DFT results

Crystal & Space group & System & Functional & Remark & Specific surface energy [J/m2] \\
\hline
Cu2Ba3LiSe2SF3 & #59 & (0 1 2)-oriented surface & r²SCAN & - & 0.5 \\
Mo2Sc2MnO12 & #60 & (0 1 0)-oriented surface & r²SCAN & perhaps lowered by a distortion & 0.4 \\
Rh2ThGe2 & #139 & (0 0 1)-oriented surface & r²SCAN & - & 1.4 \\
Gd3ZrO5N & Cmc21 & (100) surface & r²SCAN & - & 1.1 \\
Ni6MoSi & #225 & (3 3 1)-oriented surface & r²SCAN & - & 2.2 \\
ZnCaBa4Se2O12 & #166 & (10-14)-oriented surface & r²SCAN & - & 0.9 \\
Ca2B2S5 & #15 & (0 1 0)-oriented surface & r²SCAN & - & 0.4 \\
Li2H4TeO6 & #1 & (2 -1 0)-oriented surface & r2SCAN+rVV10 & - & 0.7 \\